First-principles data

hexagonal BaCdCO3F2 [P6_3/m] (cell parameters taken from BaZnCO3F2) was studied in DFT (r2SCAN), where its total (electronic + ionic) dielectric constant equals 11. Within DFT (PBEsol), cubic NbIrPb [F-43m] (remark: doubtful) is found to have a total (electronic + ionic) dielectric constant of 34.